Computed values

## trigonal Al$_2$BP$_2$As (P3m1), -1.5% biaxial strain in (10-10), no Poisson relaxation
PBEsol+D3(BJ) results
computed smallest direct gap: 1.296 eV

## AgPbBr3 (Pm), +2.4% biaxial strain in the (001) plane
DFT-r2SCAN results
remark: without LO-TO splitting
highest zone-center phonon frequency: 151 cm-1

## tetragonal Cu$_2$SrO$_2$ (I4$_1$/amd)
DFT-PBEsol results
remark: without LO-TO splitting
highest zone-center phonon frequency: 610 cm-1

## rhombohedral Al$_5$Ga$_2$Sb$_7$ (R3m)
DFT-PBEsol results
remark: doubtful
static dielectric constant: 15